Computed values

hexagonal Zn<sub>3</sub>Ga<sub>2</sub>Al in P6<sub>3</sub>/mmc, hexagonal / r2SCAN meta-GGA / average volume per atom: 15.6 Å^3/atom
tetragonal Li<sub>2</sub>Pd<sub>3</sub>PtH<sub>2</sub> in P4/mmm, tetragonal / DFT (PBEsol) / average volume per atom: 10.7 Å^3/atom